Calculated properties

compound; space group; functional; electric field gradient V_zz at Ga [×10²¹ V/m²]; EFG asymmetry parameter η at the Ga site; Ga quadrupolar coupling constant C_Q (absolute value) [MHz]; max. NQR freq. (Ga) [MHz]
orthorhombic GaIn5Pd6; Cmmm; r²SCAN; 1.39; 0.20; 5.75; 2.89